Calculated properties

crystal  system  theory  remark  ZPE(TS) − ZPE(adsorbed reactant) [eV]  ΔE_ZPE of the transition state vs. separated reactants [eV]
(101) surface of α-cristobalite SiO₂ with a single-silanol density of 4.9 nm⁻²  etch step (*O)TiF3 + H2O(g) → *OH + TiF3(OH)(g) (H2O breaking the last Ti-O back bond; once the site has reacted with 2 HF; Ti in place of the reacting Si atom; the site also has a dative bond to *OH), simulation cell of 1.63 nm²  r2SCAN+rVV10  the saddle covers only a later part of the step  -0.09  0.00